Computed values

r2SCAN meta-GGA run on Sr2Cu4InGe3 (space group P-4m2) finished: permittivity at 633 nm (ε1) = -7.9, permittivity at 633 nm (ε2) = 13
r²SCAN+rVV10 run on Rb2KAgO2 (space group Pnnm) finished: electron density of states mass = 0.73 m_e, effective density of conduction states at 300 K = 1.6e+19 per cm³, distance to the next conduction band = 0.46 eV, hole mass = 12 m_e, hole density of states mass = 16 m_e, effective density of valence states at 300 K = 1.7e+21 per cm³
r2SCAN meta-GGA run on CaAu4Zn6 (space group P-6m2) finished: nearest neighbours (Au–Zn) = 2.56 Å, nearest neighbours (Ca–Au) = 3.26 Å
HSE06 hybrid DFT run on LiSrC3O3N3 (space group C2/c) finished: calculated least direct gap = 5.69 eV, calculated band gap with spin-orbit coupling = 5.69 eV